First-principles data

* Se [C2221], +1% uniaxial strain along [100], other dimensions held: HSE06+D3(BJ) calculated energy band gap 1.64 eV; vs measured: unstrained Se (P3121): band gap = 1.8 eV (298 K)
* Ti2GaC [R3m], -1% uniaxial strain along [1-100]: HISS+SOC calculated energy band gap 0.00 eV
* scandium silver sulfide (ScAgS₂) [P3m1]: r²SCAN compression modulus 74 GPa
* VMoNi14 [Imm2]: SOGGA average DOS within approximately ±0.4 eV of the Fermi level 1.526 states/eV per atom